La2Mg2NSb2 in I4/mmm | HSE06 hybrid DFT | E_f: -1.13 eV per atom
MoNSiW in Pmm2 | HSE06 hybrid DFT | electronic DOS in a window of about ±0.2 eV centered on the Fermi energy: 0.319 states/eV per atom | Fermi-surface average of v_F: 4.677 10⁵ m/s
copper metasilicate in Pmma, +1.5% strain applied along the [010] axis | r²SCAN+rVV10 (remark: not the ground state) | maximum spin magnetic moment on a single atom: 0.697 μ_B
tantalum tetrafluoride in I4/mmm, ε_biax = -3% in the (001) plane | HSE06+D3(BJ) (remark: without LO-TO splitting) | top zone-centre optical mode: 660 cm^-1
Mg2S3TeZn2 in Amm2 | DFT-LDA | E_f: -1.04 eV per atom
beta-ZrSi in Cmcm, +1% biaxial strain in the (010) plane | HSE06 hybrid DFT (remark: doubtful) | Fermi-surface average of v_F: 5.428 10⁵ m/s
BiIn2Sb in I-42d | r2SCAN meta-GGA (remark: without LO-TO splitting) | top zone-centre optical mode: 170 cm^-1
AlCo4In5Ni2 in I4/mmm | r2SCAN meta-GGA (remark: doubtful: the cells may be in different spin or electronic states, so their differences needn't come from the stated change) | E_f: 0.04 eV per atom
Mn5Si in Cmmm, at 6 GPa | DFT (PBEsol) | electronic DOS in a window of about ±0.2 eV centered on the Fermi energy: 1.201 states/eV per atom | spin polarization near E_F: 39.21 % | maximum spin magnetic moment on a single atom: 2.056 μ_B
Ag3AuS2 in R32 | r2SCAN meta-GGA | effective mass of electrons: 0.51 m0
Pb4SnS4Se in R-3m, -2% biaxial strain in the (0001) plane | vdW-DF-cx | E_strained − E_unstrained: 5.304 meV atom⁻¹ | average in-plane stress (tensile positive): -1.627 GPa
Hg3S5Se3Zn5 in P3m1, ε_biax = -2.4% in the (0001) plane | DFT (PBEsol) | lowest q = 0 optical phonon frequency ν_opt (minus sign if imaginary): 10.27 cm^-1
HfNi2P2 in I4/mmm | SCAN | electronic DOS in a window of about ±0.2 eV centered on the Fermi energy: 0.310 states/eV per atom
MgCd2Zn3Te6 in Pmm2 | r2SCAN meta-GGA | lowest q = 0 optical phonon frequency ν_opt (minus sign if imaginary): 28.62 cm^-1 | lattice thermal conductivity at 300 K, averaged over x, y and z: 5.337 W/(m·K) | lattice thermal conductivity (κ_xx + κ_yy + κ_zz)/3 at 300 K with one isotope per element: 5.473 W/(m·K)
HfMoSi2C4 in P3m1, -2% biaxial strain in the (0001) plane | LDA+SOC (remark: doubtful: the average over energy may be far from the value at the Fermi level itself, and can even change the other way) | electronic DOS in a window of about ±0.2 eV centered on the Fermi energy: 0.403 states/eV per atom
Mo3Ni2Ta in Fmm2 | r2SCAN meta-GGA | electronic DOS in a window of about ±0.2 eV centered on the Fermi energy: 0.892 states/eV per atom
aluminum monoxide in Immm, keeping the GaO lattice | DSH | calculated smallest valence-to-conduction band gap at the same k-point: 4.450 eV
O6STe in R-3 | DFT (PBEsol) | atomic volume: 9.6 A^3/atom
NaCl-type gallium telluride, -3% [111] uniaxial strain, lateral dimensions fixed | HISS+SOC | calculated energy gap: 0.00 eV; vs observed: unstrained GaTe (C2/m): band gap = 1.66 eV (298 K)
GaPSr in P4/nmm, keeping the SrSnP lattice | DFT (PBEsol) | calculated energy gap: 0.00 eV
AsBiLa3Sb in C2/c, at 1.5 GPa | r2SCAN meta-GGA | lowest q = 0 optical phonon frequency ν_opt (minus sign if imaginary): 66.10 cm^-1
CaNi2Y in P4/mmm | DFT-LDA (remark: doubtful: it includes the strain energy of another functional's geometry) | E_f: -0.21 eV per atom
F2TeTh in Pmmn, -0.8% strain applied along the [001] axis | HSE06 hybrid DFT | cell length a: 4.199 Å | cell parameter along the b axis: 5.808 Å | unit-cell edge length c: 6.331 Å | crystallographic density D_x: 8.553 g cm⁻³ | average nearest-neighbor distance: 2.649 Å | shortest Te–X distance (X in the first shell): 3.219 Å
CuHfIr in Cmcm | PET-MAD-S 1.6 (machine-learned potential) | G_VRH: 66.07 GPa | E_VRH: 177.0 GPa | Poisson's ratio (Hill): 0.340 | polycrystalline longitudinal elastic wave velocity v_l: 4.263 km/s | transverse sound velocity v_t of the polycrystalline aggregate: 2.099 km/s | elastic-constant Debye temperature T_D: 278.3 K